Relaxed structures from a DFT study of one Kr atom in amorphous HfAl2O5

They can include metastable forms, forms that only their symmetry keeps from distorting, and reference structures, such as a clean host or a free molecule. Many lattices were held, and may come from another functional. Learned potentials proposed many of the starting structures, and made any amorphous part.

A cell of the film (28 Al, 14 Hf and 70 O atoms), relaxed in r2SCAN+rVV10:
112
Lattice="10.4811 0.2632 -0.0373 0.2635 10.5905 -0.1359 -0.0382 -0.1349 10.8374" pbc="T T T"
O 6.54 5.962 -0.002
Hf 4.645 6.818 0.097
Hf 4.441 10.177 0.075
O 3.823 1.778 0.287
O 8.004 1.85 0.397
O 8.651 7.225 0.369
O 5.792 8.554 0.391
O 5.534 3.467 0.683
O 2.528 3.898 0.732
O 8.776 10.068 0.673
O 3.285 8.434 0.757
Al 9.664 8.542 0.908
Al 1.731 5.45 1.153
O 5.83 0.243 1.361
Al 7.611 6.3 1.417
Hf 1.989 2.041 1.481
O 10.161 2.345 1.535
O 8.046 4.602 1.464
O 0.203 4.975 1.661
O 3.182 0.423 2.021
Al 9.62 4.005 1.993
Hf 5.093 1.989 2.143
Al 6.269 9.15 2.063
O 4.551 6.491 2.155
Hf 8.458 0.866 2.291
Al 3.28 7.889 2.44
O 2.074 6.523 2.587
O 7.076 7.525 2.573
O 9.812 8.351 2.727
O 7.007 2.271 2.838
O 3.667 3.054 3.05
O 4.724 8.918 3.027
O 7.57 9.982 3.087
O 10.105 0.252 3.31
O 2.248 9.031 3.359
O 1.478 1.93 3.467
Al 3.684 10.318 3.497
O 9.217 3.59 3.634
Al 8.249 8.229 3.733
Al 5.109 6.034 3.784
O 6.441 4.901 3.906
Al 0.559 8.829 3.859
O 4.951 0.755 3.991
Al 7.511 3.43 4.126
Al 1.802 5.928 4.228
Al 2.481 3.098 4.354
O 1.157 4.317 4.436
Al 0.76 0.736 4.572
O 3.561 5.471 4.577
O 8.603 6.69 4.612
O 2.602 0.409 5.099
O 0.841 7.196 5.1
Al 10.031 3.905 5.192
O 7.808 9.118 5.237
Hf 6.359 0.32 5.3
O 7.529 1.938 5.309
O 5.616 6.891 5.383
O 0.495 9.786 5.433
Al 7.127 5.77 5.549
O 10.49 2.182 5.619
O 8.123 4.255 5.681
Al 9.703 6.732 6.028
O 3.052 3.24 6.09
Al 4.087 4.698 6.131
O 5.346 9.608 6.377
Al 3.663 10.339 6.375
O 5.778 4.498 6.46
O 10.32 5.133 6.507
O 2.956 8.724 6.542
O 5.561 1.579 6.81
Al 1.161 8.582 6.764
O 8.01 6.643 6.977
O 9.894 8.232 7.048
Hf 7.036 3.067 7.142
Hf 4.575 7.64 7.143
Hf 9.756 1.014 7.229
O 3.52 5.915 7.219
Hf 7.684 8.72 7.168
O 7.832 0.121 7.47
O 9.005 2.848 7.611
Al 2.535 2.801 7.78
O 3.161 0.815 7.877
O 0.932 10.031 7.862
O 0.948 2.027 8.148
O 6.243 7.705 8.271
Hf 10.246 4.301 8.419
O 1.474 7.441 8.384
Al 4.956 1.368 8.471
O 1.785 4.346 8.511
O 7.405 4.625 8.744
O 3.99 2.832 8.814
Al 2.742 5.843 8.87
Al 10.248 7.93 8.901
Al 1.666 0.491 9.024
O 9.717 6.21 8.996
O 6.631 2.131 9.085
O 8.505 8.669 9.096
O 3.835 7.505 9.168
O 9.332 0.847 9.319
Hf 7.701 6.566 9.262
O 5.692 10.521 9.303
O 2.779 9.804 9.732
O 4.178 5.063 9.829
Hf 7.533 0.177 9.875
Al 2.17 8.127 10.068
O 9.443 3.589 10.155
Al 3.963 3.421 10.516
Hf 7.233 3.598 10.528
O 1.117 1.243 10.579
Al 9.851 1.938 10.613
O 2.176 6.294 10.611
O 0.402 8.282 10.554

A cell of the film with one added Kr (28 Al, 14 Hf, 1 Kr and 70 O atoms), relaxed in r2SCAN+rVV10:
113
Lattice="10.9359 -0.1394 -0.2525 -0.1407 10.7246 0.3074 -0.2555 0.3071 10.7412" pbc="T T T"
Al 6.651 1.042 0.007
O 10.37 3.67 0.183
O 7.463 10.284 0.174
O 5.842 6.672 0.326
O 8.65 7.788 0.299
O 2.92 8.753 0.255
O 5.225 9.062 0.321
O 9.99 10.038 0.401
Hf 10.724 8.038 0.516
O 8.106 1.827 0.619
Hf 8.231 3.892 0.55
Al 4.194 7.573 0.584
Hf 0.883 0.527 0.748
O 5.188 0.821 0.927
Al 3.909 10.152 0.892
Al 8.929 0.229 0.994
O 1.864 2.167 1.448
Al 3.342 3.28 1.45
O 1.24 6.861 1.357
O 2.072 4.567 1.561
O 7.581 5.488 1.742
O 10.469 1.146 1.836
O 4.873 4.694 1.822
Al 8.302 7.092 1.847
O 0.966 9.461 1.942
Al 5.914 6.282 2.242
Hf 0.291 3.36 2.297
O 9.191 3.495 2.344
O 4.385 7.296 2.362
O 9.871 7.157 2.531
Al 4.734 0.875 2.651
O 6.984 7.865 2.663
O 3.417 10.258 2.692
Al 1.884 6.04 2.791
O 4.129 2.511 2.862
O 8.483 10.361 2.932
O 0.432 5.147 3.357
Al 1.957 9.374 3.354
O 6.048 0.332 3.62
Al 5.018 3.986 3.627
O 2.159 7.659 3.686
O 6.588 3.087 3.833
Al 8.331 3.362 3.821
O 3.221 5.327 3.802
Al 10.088 5.952 3.814
Hf 10.214 0.515 3.917
O 5.851 5.742 4.072
O 0.243 2.571 4.201
Hf 7.413 9.223 4.242
Hf 4.036 7.29 4.414
O 8.694 4.964 4.476
O 1.098 10.367 4.525
O 8.583 1.757 4.558
Al 6.809 1.444 4.763
O 8.247 7.467 5.012
Al 7.337 5.966 5.113
O 5.667 8.382 5.072
O 9.272 9.61 5.141
O 4.324 3.621 5.318
Al 3.023 4.756 5.452
O -0.121 6.786 5.502
O 2.441 1.83 5.783
Al 0.911 2.66 5.842
Al 9.874 8.098 5.838
O 3.228 8.752 5.801
O 1.394 4.455 5.953
O 0.001 0.962 6.143
O 6.905 10.538 6.144
O 3.494 6.255 6.171
O 4.177 0.336 6.339
Al 4.162 2.134 6.317
O 6.117 2.094 6.336
Hf 1.889 10.455 6.492
Al 0.453 5.702 6.793
O 7.09 5.683 6.826
Hf 5.142 9.447 6.758
O 0.411 9.012 6.963
Al 3 7.589 7.314
O 9.988 4.944 7.415
O 9.519 7.397 7.449
Hf 7.165 1.035 7.637
O 0.564 2.861 7.626
O 4.784 7.671 7.783
Al -0.174 1.249 7.904
O 9.017 1.904 7.913
O 1.456 6.736 7.938
O 3.797 2.726 7.992
Al 5.886 6.329 7.987
O 1.575 0.569 8.091
Al 8.519 6.046 8.068
O 2.782 9.174 8.164
Kr 8.956 9.843 8.351
Al 0.155 7.98 8.47
O 6.139 9.964 8.517
O 5.009 5.099 8.834
O 7.2 7.163 8.841
Hf 10.064 3.545 8.876
O 6.058 1.896 9.097
Hf 2.134 2.483 9.133
Al 5.016 3.358 9.219
O 8.355 4.685 9.291
O 1.161 4.224 9.52
Al 2.029 9.937 9.547
O 0.11 1.767 9.735
O 0.426 9.23 9.751
O -0.31 6.933 9.955
Hf 6.63 8.734 10.146
O 2.549 0.718 10.347
O 3.578 3.48 10.447
Hf 1.356 5.928 10.527
O 3.281 6.415 10.475
O 6.056 3.933 10.688
Al 4.817 5.334 10.707

A cell of the film with one added Kr (28 Al, 14 Hf, 1 Kr and 70 O atoms), relaxed in r2SCAN+rVV10:
113
Lattice="10.9359 -0.1394 -0.2525 -0.1407 10.7246 0.3074 -0.2555 0.3071 10.7412" pbc="T T T"
Al 6.781 1.007 -0.001
O 6.382 3.586 -0.021
O 10.298 10.215 0.097
O 5.211 9.04 0.159
O 10.452 3.774 0.253
O 5.892 6.663 0.337
O 8.741 7.776 0.302
O 2.854 8.689 0.311
Hf 8.287 3.853 0.577
Al 4.257 7.569 0.591
Hf 10.715 8.131 0.747
Al 3.951 10.182 0.665
O 5.269 0.748 0.826
O 8.122 1.784 0.805
Al 9.127 0.271 0.888
Hf 1.288 0.621 0.944
O 1.059 6.753 1.147
Al 3.447 3.393 1.421
O 2.13 4.635 1.406
O 2.038 2.228 1.735
O 7.605 5.423 1.741
O 10.604 1.144 1.797
O 4.897 4.693 1.79
Al 8.316 7.022 1.83
O 0.827 9.506 2.142
Al 5.92 6.229 2.227
Hf 0.385 3.394 2.347
O 4.391 7.252 2.345
O 9.28 3.489 2.368
Al 4.785 0.85 2.534
O 9.885 7.112 2.548
O 3.3 10.366 2.455
Al 1.922 5.993 2.623
O 6.976 7.791 2.598
O 8.636 10.14 2.688
O 4.283 2.497 2.775
O 0.511 5.173 3.361
Al 2.052 9.338 3.382
O 6.086 0.249 3.503
O 2.183 7.596 3.527
Al 5.02 3.898 3.686
Al 8.32 3.277 3.766
O 3.195 5.211 3.787
Al 10.118 5.887 3.84
Hf 10.32 0.473 3.872
O 6.591 3.024 3.982
O 5.829 5.663 4.073
Hf 7.472 9.21 4.113
O 8.587 1.587 4.332
O 0.36 2.6 4.286
O 8.662 4.937 4.389
Hf 4.025 7.173 4.415
O 1.309 10.416 4.524
Al 6.824 1.274 4.773
O 8.251 7.425 4.911
O 5.647 8.326 4.954
O 9.36 9.521 4.951
Al 7.327 5.958 5.069
O 4.177 3.405 5.314
Al 2.939 4.642 5.455
O -0.17 6.667 5.598
O 3.19 8.631 5.73
Al 9.795 8.012 5.783
O 4.026 0.277 5.943
O 0.088 0.844 5.997
O 6.998 10.334 5.995
Al 0.75 2.533 6.076
O 3.492 6.146 6.146
O 1.365 4.352 6.181
O 6.122 1.708 6.412
Al 4.258 1.996 6.441
Hf 1.717 10.428 6.543
Kr 8.437 3.275 6.636
Hf 5.148 9.473 6.583
O 2.303 1.805 6.719
O 7.121 5.786 6.811
O 0.339 8.934 6.814
Al 0.581 5.784 6.963
Al 3.025 7.592 7.274
O 9.267 7.696 7.488
O 4.792 7.696 7.673
Hf 7.427 0.733 7.82
O 0.229 2.674 7.806
O 10.16 5.298 7.777
Al 5.863 6.343 7.958
O 4.02 2.688 8.063
Al 8.514 6.201 8.127
O 1.709 6.652 8.053
Al 10.325 9.025 8.065
O 2.733 9.237 8.124
O 9.04 10.291 8.28
O 6.154 9.852 8.431
O 0.626 10.651 8.725
Hf 2.117 2.52 8.842
O 5.106 5.067 8.842
Al 10.291 0.72 8.853
O 8.94 1.896 8.944
O 7.136 7.154 8.894
Hf 10.142 3.623 9.026
O 6.214 1.836 9.104
Al 5.135 3.287 9.279
O 1.303 4.349 9.379
O 8.409 4.845 9.394
Al 1.829 9.624 9.573
O 0.292 8.401 9.78
O 2.596 0.646 10.097
O 0.442 2.02 10.098
Hf 6.697 8.719 10.097
Hf 1.476 6.163 10.153
O 3.633 3.476 10.429
O 3.364 6.44 10.433
Al 4.891 5.305 10.673
O 7.382 10.584 10.759

A cell of the film with one added Kr (28 Al, 14 Hf, 1 Kr and 70 O atoms), relaxed in r2SCAN+rVV10:
113
Lattice="10.9359 -0.1394 -0.2525 -0.1407 10.7246 0.3074 -0.2555 0.3071 10.7412" pbc="T T T"
Al 6.791 1.166 -0.032
O 10.201 3.514 0.312
O 7.681 10.445 0.273
O 5.76 6.62 0.359
Al 4.228 7.64 0.491
O 5.346 9.098 0.516
O 0.231 6.595 0.632
Al 3.931 10.306 0.622
Hf 8.203 4.05 0.685
O 5.272 0.931 0.782
Hf 0.913 0.568 0.873
O 8.026 2.014 0.894
O 8.425 7.914 1.169
Al 8.875 0.404 1.291
O 1.874 2.257 1.482
Al 3.32 3.405 1.467
O 2.08 4.748 1.478
O 1.38 9.408 1.459
O 10.063 9.932 1.515
Hf 10.706 7.955 1.567
O 10.382 1.376 1.909
O 4.781 4.67 1.853
O 7.422 5.525 2.009
Al 5.727 6.202 2.203
Hf 0.34 3.425 2.301
O 4.047 7.23 2.264
O 3.471 10.331 2.394
Al 4.763 0.884 2.516
O 9.282 3.888 2.621
Al 8.059 7.061 2.662
O 4.13 2.507 2.82
Al 1.976 5.968 2.782
O 9.771 6.84 2.993
O 1.437 7.625 3.046
O 6.432 7.86 2.963
Al 2.153 9.323 3.15
O 8.11 10.688 3.163
O 0.623 5.064 3.444
O 5.826 0.272 3.744
Al 5.079 3.859 3.662
O 6.609 2.942 3.785
Hf 10.214 0.503 3.893
Al 8.329 3.258 3.948
Al 10.067 5.375 3.942
O 3.216 5.537 3.938
O 1.06 10.455 4.091
O 0.247 2.619 4.237
O 5.812 5.6 4.155
Hf 4.293 7.383 4.356
Hf 7.24 9.307 4.387
O 8.587 1.709 4.744
O 8.095 7.283 4.713
O 3.069 8.941 4.713
Al 6.776 1.36 4.776
O 9.265 9.388 4.823
O 8.6 4.72 4.871
O 4.357 3.558 5.345
Al 7.256 5.823 5.273
O 10.716 6.249 5.366
Al 3.18 4.828 5.531
Al 9.836 7.823 5.488
O 5.669 8.295 5.519
O 2.578 1.657 5.691
Al 1.082 2.564 5.814
O 0.186 0.902 5.978
O 1.577 4.346 6.028
O 3.813 6.369 6.14
Hf 1.926 10.306 6.068
O 6.956 10.413 6.151
O 0.434 8.876 6.33
O 6.168 1.914 6.374
Al 4.259 1.998 6.371
O 4.178 0.166 6.484
Al 0.65 5.602 6.917
O 7.219 5.824 7.028
O 9.349 7.66 7.247
Hf 5.243 9.402 7.154
Hf 7.578 0.862 7.562
Al 10.673 0.983 7.565
O 2.971 8.823 7.561
Al 10.538 8.967 7.635
O 0.776 2.624 7.671
Al 3.372 7.075 7.671
O 9.298 10.431 7.71
O 9.111 2.159 7.88
O 10.295 5.246 7.877
O 1.962 6.111 7.988
O 3.863 2.647 8.05
Al 8.701 6.225 8.152
O 4.983 7.629 8.223
Al 6.155 6.342 8.343
O 1.007 10.531 8.281
O 6.471 9.934 8.683
O 5.015 5.102 8.787
O 6.35 1.963 9.032
Hf 10.047 3.533 9.049
Al 2.004 9.285 9.012
O 0.748 8.069 9.058
Hf 2.181 2.583 9.246
Al 5.175 3.334 9.158
O 7.456 7.197 9.195
O 8.421 4.808 9.405
O 1.081 4.222 9.727
O 0.046 1.636 9.837
Kr 9.565 9.15 9.885
Hf 1.263 6.212 10.036
O 2.546 0.94 10.307
O 3.62 3.651 10.45
O 3.203 6.512 10.395
O 2.937 9.174 10.442
Hf 6.819 8.77 10.513
O 6.088 4.043 10.67
Al 4.675 5.278 10.669

A cell of the film with one added Kr (28 Al, 14 Hf, 1 Kr and 70 O atoms), relaxed in r2SCAN+rVV10:
113
Lattice="10.9359 -0.1394 -0.2525 -0.1407 10.7246 0.3074 -0.2555 0.3071 10.7412" pbc="T T T"
Al 6.683 1.008 -0.054
O 10.268 3.426 0.203
O 5.317 9.084 0.333
O 5.94 6.67 0.359
O 8.676 7.961 0.473
O 10.098 10.087 0.486
Hf 8.22 3.789 0.581
Al 4.32 7.591 0.57
Hf 0.971 0.617 0.823
O 8.035 1.775 0.766
Al 3.926 10.16 0.829
O 5.215 0.826 0.861
Hf 10.796 8.247 0.894
Al 8.954 0.238 1.009
O 1.308 6.874 1.144
Al 3.405 3.305 1.453
O 2.157 4.625 1.461
O 1.906 2.221 1.562
O 7.652 5.487 1.737
O 4.922 4.686 1.808
O 10.474 1.166 1.89
Al 8.316 7.107 1.938
O 1.128 9.562 2.085
Hf 0.281 3.366 2.325
Al 5.943 6.254 2.254
O 4.392 7.269 2.329
O 9.191 3.502 2.392
Al 4.81 0.879 2.599
O 9.923 7.194 2.61
O 3.499 10.274 2.631
Al 1.932 6.047 2.665
O 6.963 7.819 2.732
O 4.197 2.513 2.865
O 8.489 10.285 2.901
O 0.461 5.203 3.279
O 6.089 0.332 3.617
O 2.121 7.621 3.562
Al 2.161 9.422 3.58
Al 5.031 3.98 3.681
O 3.226 5.309 3.786
Hf 10.221 0.522 3.939
O 6.605 3.096 3.906
Al 8.351 3.349 3.878
Al 10.158 5.94 3.894
O 5.852 5.714 4.064
O 0.25 2.637 4.229
Hf 7.408 9.235 4.274
Hf 3.999 7.327 4.358
O 8.734 4.96 4.513
O 1.054 10.444 4.519
O 8.585 1.732 4.585
Al 6.815 1.431 4.81
O 8.287 7.435 4.982
Al 7.333 5.968 5.077
O 5.672 8.291 5.125
O 9.27 9.594 5.115
O 3.208 9.1 5.254
O 4.325 3.66 5.395
Al 2.99 4.79 5.451
O -0.09 6.771 5.614
O 2.466 1.836 5.83
Al 9.839 8.07 5.834
Al 0.911 2.655 5.888
O 1.387 4.459 6.033
O 0.019 1.006 6.119
O 3.293 6.401 6.114
O 6.913 10.433 6.12
O 6.165 1.953 6.398
Al 4.232 2.11 6.374
O 4.157 0.308 6.474
Hf 1.867 10.496 6.453
Hf 5.126 9.427 6.745
O 7.065 5.69 6.789
Al 0.52 5.74 6.945
O 0.307 9.089 6.951
O 10.005 5.042 7.513
O 9.323 7.553 7.525
Al 3.001 7.374 7.593
Hf 7.401 0.799 7.672
Al 10.57 0.988 7.66
O 0.545 2.791 7.676
O 4.775 7.595 7.769
O 8.991 2.057 7.877
O 3.794 2.672 8.027
Al 8.453 5.984 7.974
Al 5.902 6.284 8.012
O 2.742 9.071 8.011
O 1.458 0.427 8.123
O 1.59 6.484 8.224
Al 10.223 8.937 8.155
O 9.227 10.363 8.215
O 6.255 9.777 8.462
O 5.05 5.024 8.824
Hf 10.036 3.472 8.882
O 7.205 7.039 8.934
O 6.144 1.826 9.036
Hf 2.088 2.427 9.113
Al 5.045 3.264 9.21
O 8.264 4.527 9.234
Al 1.926 9.77 9.477
O 1.14 4.198 9.605
O 0.114 1.756 9.802
O 0.321 8.96 9.848
Kr 9.862 6.375 10.154
Hf 6.731 8.725 10.156
O 2.508 0.677 10.343
O 3.573 3.449 10.441
Hf 1.635 5.95 10.357
O 3.491 6.419 10.403
O 6.06 3.845 10.697
Al 4.951 5.294 10.707
O 7.331 10.635 10.767
O 2.753 9.014 10.866

A cell of the film (28 Al, 14 Hf and 70 O atoms), relaxed in r2SCAN+rVV10:
112
Lattice="10.9359 -0.1394 -0.2525 -0.1407 10.7246 0.3074 -0.2555 0.3071 10.7412" pbc="T T T"
Al 6.721 0.955 -0.033
O 10.373 3.624 0.237
O 2.929 8.618 0.198
O 5.248 9.033 0.215
O 7.565 10.214 0.178
O 8.778 7.701 0.322
O 5.935 6.629 0.352
O 10.088 10.06 0.447
O 8.135 1.781 0.63
Hf 8.271 3.839 0.598
Al 4.303 7.538 0.56
Hf 0.98 0.568 0.845
Hf 10.747 8.174 0.824
Al 3.918 10.104 0.834
O 5.242 0.756 0.872
Al 8.992 0.238 1.014
O 0.999 6.675 1.065
Al 3.411 3.288 1.45
O 1.921 2.194 1.547
O 2.172 4.609 1.456
O 4.939 4.659 1.816
O 7.635 5.437 1.794
O 10.497 1.156 1.88
Al 8.352 7.03 1.881
O 1.06 9.5 2.09
Hf 0.315 3.355 2.332
Al 5.959 6.238 2.262
O 4.435 7.268 2.327
O 9.208 3.442 2.399
Al 4.794 0.845 2.599
Al 1.885 5.988 2.639
O 9.903 7.188 2.638
O 7.02 7.829 2.647
O 3.462 10.251 2.627
O 4.202 2.486 2.859
O 8.494 10.341 2.922
O 0.458 5.166 3.329
O 2.12 7.578 3.451
O 6.083 0.315 3.615
Al 2.111 9.382 3.566
Al 5.036 3.959 3.673
O 3.222 5.287 3.77
Hf 10.22 0.518 3.949
O 6.611 3.08 3.907
Al 8.358 3.333 3.883
Al 10.152 5.934 3.904
O 5.866 5.709 4.084
O 0.271 2.608 4.241
Hf 7.419 9.209 4.237
Hf 3.981 7.309 4.336
O 8.745 4.937 4.525
O 1.044 10.438 4.523
O 8.588 1.729 4.62
Al 6.816 1.412 4.8
O 8.255 7.422 5.012
Al 7.349 5.926 5.122
O 5.648 8.32 5.072
O 9.275 9.568 5.097
O 3.122 9.028 5.243
O 4.317 3.625 5.386
Al 2.987 4.762 5.434
O -0.103 6.765 5.628
O 2.457 1.806 5.88
Al 0.907 2.636 5.91
Al 9.82 8.058 5.851
O 1.387 4.44 6.039
O 0.001 1 6.146
O 3.287 6.374 6.091
O 6.939 10.419 6.11
O 4.168 0.261 6.418
O 6.168 1.933 6.395
Al 4.234 2.074 6.373
Hf 1.851 10.465 6.462
Hf 5.183 9.417 6.742
O 7.131 5.649 6.844
Al 0.546 5.741 6.941
O 0.294 9.08 6.956
Al 3.015 7.378 7.55
O 10.074 5.103 7.606
O 9.311 7.585 7.561
Hf 7.432 0.816 7.653
Al 10.567 1.018 7.699
O 0.554 2.783 7.704
O 4.789 7.575 7.718
O 8.987 2.118 7.962
O 3.829 2.61 8.043
Al 5.907 6.25 7.998
O 2.747 9.057 8.037
Al 8.504 6.068 8.1
O 1.419 0.38 8.158
O 1.619 6.486 8.202
Al 10.214 8.954 8.165
O 9.228 10.395 8.234
O 6.3 9.788 8.472
O 5.043 4.997 8.82
Hf 10.093 3.536 8.943
O 7.159 7.079 8.909
O 6.18 1.779 9.056
Hf 2.117 2.378 9.125
Al 5.076 3.226 9.225
O 8.43 4.777 9.395
Al 1.913 9.71 9.502
O 1.217 4.171 9.589
O 0.307 8.845 9.831
O 0.13 1.783 9.852
Hf 6.734 8.687 10.155
O 2.516 0.609 10.34
Hf 1.559 5.953 10.299
O 3.438 6.359 10.444
O 3.622 3.384 10.455
O 6.118 3.858 10.675
Al 4.946 5.259 10.709

A cell of the film with one added Kr (28 Al, 14 Hf, 1 Kr and 70 O atoms), relaxed in r2SCAN+rVV10:
113
Lattice="10.6188 0.1594 -0.0036 0.1585 11.3097 0.2299 -0.0048 0.2298 10.8991" pbc="T T T"
Kr 7.09 3.91 0.338
O 4.117 7.623 0.51
Al 9.014 1.392 0.587
O 5.119 1.69 0.707
O 2.541 3.291 0.674
O 8.599 6.179 0.684
Al 2.281 7.638 0.838
O 6.85 8.401 0.774
O 1.612 6.009 0.895
O 0.823 8.741 0.892
Al 7.951 9.848 1.038
O 4.652 5.02 1.107
O 1.741 0.09 1.157
Al 4.223 3.181 1.218
Hf 5.106 9.131 1.512
Al 0.388 10.231 1.72
O 6.483 10.649 1.782
O 10.25 1.724 1.859
Al 6.17 1.029 2.017
O 7.811 1.631 1.973
O 10.553 4.523 2.175
O 9.297 9.901 2.246
Hf 1.293 2.85 2.368
Hf 8.808 5.508 2.437
O 2.547 7.513 2.617
Al 5.201 5.103 2.819
O 2.959 1.686 2.925
O 4.99 3.368 2.851
O 4 10.37 2.887
O 6.83 5.769 2.972
Hf 1.196 5.892 3.081
O 9.898 7.053 3.069
Al 2.522 11.278 3.125
O 2.352 4.302 3.204
O 1.069 10.181 3.371
O 5.127 8.286 3.457
Hf 9.13 1.922 3.623
Al 9.318 8.686 3.603
O 5.531 1.022 3.667
O 8.518 3.83 3.784
Al 4.25 2.252 3.99
O 7.682 8.43 4.031
O 0.547 2.107 4.125
Al 3.455 7.321 4.116
O 4.622 5.976 4.216
O 8.144 0.359 4.428
Al 4.576 9.738 4.419
Hf 6.495 7.048 4.598
O 1.989 6.604 4.806
Al 6.496 0.38 4.97
O 0.173 4.953 5.053
O 10.199 8.945 5.084
O 2.445 11.278 5.054
Al 1.003 9.948 5.176
O 3.466 8.708 5.252
Al 1.129 1.18 5.494
O 5.765 10.235 5.598
O 4.362 2.588 5.653
Hf 9.106 4.331 5.704
O 7.822 5.957 5.744
O 9.135 2.296 5.79
O 10.647 11.431 5.949
Al 1.334 5.829 6.23
Al 8.795 0.523 6.262
O 6.758 1.24 6.451
O 5.872 7.497 6.529
O 1.36 9.088 6.744
O 8.328 10.105 6.809
Al 2.989 8.488 6.939
O 1.623 1.897 6.99
O 7.354 3.908 7.089
Hf 9.93 8.716 7.12
Hf 5.573 2.721 7.189
O 2.122 4.457 7.217
O 10.565 6.698 7.176
O 2.81 6.801 7.208
Hf 6.489 9.343 7.383
O 10.043 3.976 7.621
O 5.058 4.767 7.642
Hf 6.82 5.939 7.649
Al 3.445 5.39 7.933
O 7.916 7.957 8.024
O 4.171 9.286 8.012
O 9.008 0.869 8.083
Al 2.622 1.197 8.237
Al 1.076 3.369 8.162
O 4.341 1.435 8.397
Hf 8.523 2.759 8.462
Al 10.127 5.825 8.713
O 10.412 9.873 8.724
O 8.373 5.581 8.903
O 6.611 2.281 9.012
O 6.571 10.469 8.998
O 1.649 2.174 9.42
O 2.316 11.079 9.372
O 0.795 4.695 9.468
O 6.066 6.725 9.577
O 10.099 7.363 9.61
Al 3.377 9.657 9.554
Al 9.246 10.945 9.614
O 3.425 5.51 9.708
Hf 5.728 0.653 9.855
O 2.156 8.411 9.901
Al 0.328 8.654 10.083
O 9.296 2.77 10.211
Hf 8.004 7.542 10.15
Al 1.318 0.737 10.416
O 7.824 0.394 10.634
Al 4.694 6.374 10.622
O 8.928 9.396 10.561
Al 1.997 4.98 10.678
O 4.482 10.444 10.741
O 10.431 11.591 10.941

A cell of the film with one added Kr (28 Al, 14 Hf, 1 Kr and 70 O atoms), relaxed in r2SCAN+rVV10:
113
Lattice="10.6188 0.1594 -0.0036 0.1585 11.3097 0.2299 -0.0048 0.2298 10.8991" pbc="T T T"
O 4.222 7.544 0.321
O 5.036 1.712 0.729
O 8.294 5.604 0.671
Al 2.449 7.759 0.702
Al 8.87 1.527 0.822
O 2.523 3.566 0.838
O 1.821 6.14 0.845
O 6.813 8.283 0.811
Al 7.864 9.77 0.991
O 1.564 0.935 1.093
O 4.886 4.847 1.101
O 0.68 8.395 1.278
Al 4.137 3.081 1.42
O 6.367 10.7 1.436
Hf 5.012 9.049 1.482
O 9.619 3.098 1.673
Al 10.659 10.311 1.836
O 9.77 0.616 2.032
Al 6.029 0.965 2.007
O 7.524 1.816 2.006
Hf 1.009 2.761 2.032
O 9.029 9.583 2.311
Hf 8.928 5.05 2.389
O 2.909 7.853 2.44
O 0.483 4.741 2.523
Al 2.362 0.191 2.7
Hf 0.954 6.68 2.691
O 3.941 10.436 2.731
O 3.073 1.919 2.758
Al 5.472 5.061 2.776
O 5.084 3.358 3.015
O 9.59 6.946 2.987
O 7.043 5.744 3.096
O 1.248 10.238 3.124
O 5.547 8.583 3.432
O 5.371 0.705 3.625
Hf 9.042 1.82 3.573
Al 9.17 8.536 3.706
O 0.529 2.007 3.812
Al 4.305 2.127 4.022
O 8.498 3.746 3.97
O 4.676 6.118 3.972
Al 3.471 7.399 4.026
Al 4.776 9.989 4.291
O 1.906 6.662 4.517
O 7.875 0.549 4.559
O 2.211 0.205 4.66
Kr 2.698 3.954 4.695
Hf 6.551 7.043 4.688
O 10.539 8.842 4.747
O 7.859 8.434 4.77
Al 1.199 10.027 4.921
O 3.61 8.834 5.062
Al 6.237 0.701 5.26
Al 0.845 1.264 5.47
O 0.067 5.046 5.484
O 4.963 2.096 5.638
O 9.559 2.149 5.703
O 7.749 5.815 5.831
O 5.701 10.396 5.787
Hf 9.1 4.223 5.867
O 10.585 11.22 5.858
Al 1.339 6.066 6.215
Al 8.743 0.536 6.286
O 5.842 7.472 6.585
O 1.562 9.243 6.566
O 7.034 1.259 6.761
Al 3.179 8.611 6.777
O 1.689 1.969 6.88
O 2.955 6.886 6.946
Hf 10.167 9.004 6.895
O 8.397 10.103 6.859
O 7.52 3.815 7.337
O 2.105 4.662 7.273
Hf 5.769 2.716 7.442
O 0.132 6.892 7.354
Hf 6.561 9.359 7.428
O 5.089 4.722 7.527
O 10.058 3.694 7.71
Hf 6.912 5.961 7.728
Al 3.535 5.5 7.851
O 4.153 9.356 8.031
O 9.173 0.835 8.12
Al 1.126 3.485 8.139
Al 2.679 1.349 8.212
O 7.76 7.914 8.24
O 4.424 1.471 8.474
Hf 8.693 2.645 8.738
O 10.372 9.727 8.704
Al 10.263 6.139 8.839
O 8.585 5.626 8.865
O 6.623 10.52 9.048
O 6.721 2.335 9.283
O 2.215 11.283 9.294
O 1.801 2.392 9.367
O 0.794 4.808 9.478
Al 3.261 9.871 9.474
O 3.482 5.558 9.635
O 6.178 6.432 9.646
Al 9.258 10.869 9.625
Hf 5.74 0.606 10.005
O 10.143 7.351 10.066
O 2.046 8.721 10.051
Al 1.006 0.976 10.301
O 9.917 2.198 10.297
Hf 8.026 7.35 10.311
Al 0.205 8.829 10.331
Al 2.067 5.08 10.621
O 8.84 9.339 10.558
O 7.999 0.428 10.68
Al 4.803 6.217 10.65
O 4.39 10.461 10.717
O 10.741 10.938 10.886
